Computed values

Ba2ReH7 (Cm) (-1.6% biaxial strain parallel to (001)) was studied in r2SCAN (remark: without LO-TO splitting), where its top zone-centre optical mode equals 2022 1/cm.
Na2AuH5 (I4mm) was studied in PBEsol+SOC (remark: doubtful: it includes the strain energy of another functional's geometry), where its ΔE_f equals -0.2 eV/atom.
Al2AsSb (R3m) (uniaxial strain ∥ [11-20]: -0.5%) was studied in HSE06, where its calculated minimum direct band gap equals 1.130 eV.
Within HSE06, Mg2YLu2In (P3m1) is found to have a compression modulus of 52 GPa.
KGaSSe (R3m) was studied in HSE06+D3(BJ), where its calculated electronic band gap equals 1.9 eV.
Within SOGGA, Ba2CuAgC (P4/mmm) is found to have an average DOS within approximately ±0.2 eV of the Fermi level of 0.436 states/eV per atom.
Within r2SCAN, cesium sodium iron chloride double perovskite (Fm-3m) is found to have a lowest optical-branch frequency at the BZ center (negative for an imaginary mode) of 53.15 1/cm.
Within r2SCAN, TaVTi4Ga2 (I4/mmm) (+1% biaxial strain parallel to (001)) is found to have a lattice parameter a of 6.040 Å, a cell length c of 7.065 Å, a D_calc of 7.252 g/cm3, an avg. NN distance r_NN of 2.771 Å, a minimum first-shell distance around Ga of 2.771 Å and a longest Ga–neighbour distance in the first coordination sphere of 3.020 Å.